DFT results

We ran DFT-r2SCAN on Ba2LaCu3O7 (Pmmm) and found that its bulk modulus B_0 is 124 GPa. We ran DFT-r2SCAN on B₄Co₃Mn (No. 6) and found that its bulk modulus B_0 is 269 GPa. We ran r²SCAN+rVV10 on Nb₂PdTe₆ (No. 12) and found that its bulk modulus B_0 is 33 GPa. We ran DFT-r2SCAN on C₄HfNb₃ (No. 65) and found that its bulk modulus B_0 is 296 GPa. When Zr3Al (Pm-3m) is calculated with DFT-r2SCAN, the bulk modulus B_0 is 102 GPa. We ran DFT-r2SCAN on LiN₂Nb (No. 62) and found that its bulk modulus B_0 is 119 GPa. We ran r²SCAN+rVV10 on Cd₃Se₂Te (No. 43) and found that its bulk modulus B_0 is 50 GPa. We ran DFT-r2SCAN on Ba₄O₅Sr (No. 166) and found that its bulk modulus B_0 is 79 GPa. We ran DFT-r2SCAN on AgSb₃Zr₅ (No. 193) and found that its bulk modulus B_0 is 121 GPa. We ran r²SCAN+rVV10 on IrPtTe₃ (No. 166) and found that its bulk modulus B_0 is 66 GPa. We ran DFT-r2SCAN on Cd4ZnS5 (R3m) and found that its bulk modulus B_0 is 63 GPa. We ran DFT-r2SCAN on CaAs3 (P-1) and found that its bulk modulus B_0 is 46 GPa. When Co₃Pd₈ (No. 12) is calculated with DFT-r2SCAN, the bulk modulus B_0 is 178 GPa. When BaGdPd₄Si₄ (No. 123) is calculated with DFT-r2SCAN, the bulk modulus B_0 is 80 GPa. We ran DFT-r2SCAN on TaZn2Al (P4/mmm) and found that its bulk modulus B_0 is 145 GPa. We ran r²SCAN+rVV10 on orthorhombic K₃S₄Sb and found that its bulk modulus B_0 is 19 GPa.